Crystal; Space group; observed; Method; Result
Ag2Se; Cmcm; "Ag2Se (orthorhombic, P212121): band gap = 0.15 eV; Ag2Se (β, orthorhombic, P212121): band gap = 0.15 eV (bulk)"; HSE; "calculated min. direct gap 1.41 eV; calculated energy gap including spin-orbit interaction 1.38 eV"
YScO2Se; P21/m; -; HSE; "calculated min. direct gap 3.81 eV; calculated energy gap including spin-orbit interaction 3.22 eV"
Ag2Rb2S3SeZr; No. 1; -; r²SCAN+rVV10; calculated min. direct gap 2.65 eV
Sb2Te5; No. 12; -; GW (G₀W₀@r²SCAN); "calculated min. direct gap 0.74 eV; quasiparticle renormalization factor Z at the VBM 0.75; QP weight at the CBM 0.76; calculated energy gap including spin-orbit interaction 0.53 eV; calculated SOC-corrected minimum direct gap 0.63 eV"